First-principles data

- pristine RuAl (110) facet, C atom (bonded to 2 H and 2 C; one of 2 alike) of intact adsorbed (benzene)(1,3-cyclohexadiene)ruthenium, coverage 1.00 × 10¹⁴ cm⁻²: r2SCAN on r2SCAN+rVV10 geometries (remark: partly dissociated, with a bond stretched by over 18%; at best metastable, as a reacted form is lower; the hole is probably overscreened in this small cell; a charge-transfer final state, so the main line may lie higher) Bader charge on C in the core-hole state, including the charge of the hole -1.03 e, adsorbate's uptake of Bader electrons in response to core ionisation (overstates the charge transfer) 0.81